First-principles data

Q: What does LAK on r2SCAN geometries give for an O atom (bonded to 1 Ga and 2 Zn; 2.90 Å from the defect) at interstitial H (charge -1; as a hydroxyl; nearest metals Ga at 2.4 Å, Zn at 2.5 Å, Zn at 2.9 Å, Zn at 2.9 Å and Ga at 3.1 Å) in InGaZnO₄ quenched into the amorphous state at 3 K ps⁻¹ (remark: such values missed their lab check; a learned potential made the glass; metals trap two of the electrons, and in HSE06 such forms are almost never as stable as charge +1)?
A: The ¹⁷O QCC (C_Q) is 4.84 MHz.